DFT results

Task: estimate the r2SCAN+rVV10 result for IrCo3Se8 in C2/m.
Answer: stacking period per layer in the parent crystal 5.14 Å and min. interlayer contact length 3.22 Å

Q: What does r2SCAN+rVV10 give for Pu3SrBr8 in R-3m?
A: The stacking period per layer in the parent crystal is 5.92 Å and the min. interlayer contact length is 3.82 Å.

Task: estimate the r2SCAN+rVV10 result for TaNiTe2 in Pmna.
Answer: stacking period per layer in the parent crystal 7.36 Å and min. interlayer contact length 3.93 Å

Task: estimate the r2SCAN+rVV10 result for TiS3 in P21/m.
Answer: stacking period per layer in the parent crystal 8.74 Å and min. interlayer contact length 3.62 Å

Task: estimate the r2SCAN+rVV10 result for C19H12CoN4O4 in Cc.
Answer: stacking period per layer in the parent crystal 11.73 Å and min. interlayer contact length 2.03 Å

Task: estimate the r2SCAN+rVV10 result for Ti4CTe5 in C2/m.
Answer: stacking period per layer in the parent crystal 8.48 Å and min. interlayer contact length 3.61 Å

Q: What does r2SCAN+rVV10 give for NiSe2I in C2/m?
A: The stacking period per layer in the parent crystal is 9.82 Å and the min. interlayer contact length is 4.00 Å.

Q: What does r2SCAN+rVV10 give for C7H6CoN4 in C2/c?
A: The stacking period per layer in the parent crystal is 7.03 Å and the min. interlayer contact length is 2.27 Å.

Q: What does r2SCAN+rVV10 give for Nb3TeI7 in P63mc?
A: The stacking period per layer in the parent crystal is 6.97 Å and the min. interlayer contact length is 3.80 Å.

Task: estimate the r2SCAN+rVV10 result for RbH2SBr in Pmma.
Answer: stacking period per layer in the parent crystal 5.77 Å and min. interlayer contact length 2.50 Å

Q: What does r2SCAN+rVV10 give for GaCuP2Cl4 in Ccce?
A: The stacking period per layer in the parent crystal is 6.24 Å and the min. interlayer contact length is 3.50 Å.

Q: What does r2SCAN+rVV10 give for IrBa2 in C2/m?
A: The stacking period per layer in the parent crystal is 7.56 Å and the min. interlayer contact length is 4.79 Å.

Q: What does r2SCAN+rVV10 give for VOF3 in Pc?
A: The stacking period per layer in the parent crystal is 4.52 Å and the min. interlayer contact length is 2.84 Å.

Q: What does r2SCAN+rVV10 give for Ta2Se3 in C2/m?
A: The stacking period per layer in the parent crystal is 6.73 Å and the min. interlayer contact length is 3.59 Å.

Q: What does r2SCAN+rVV10 give for NpSbTe4 in C2/m?
A: The stacking period per layer in the parent crystal is 6.65 Å and the min. interlayer contact length is 3.84 Å.

Q: What does r2SCAN+rVV10 give for PdAgS4 in C2/m?
A: The stacking period per layer in the parent crystal is 6.52 Å and the min. interlayer contact length is 3.40 Å.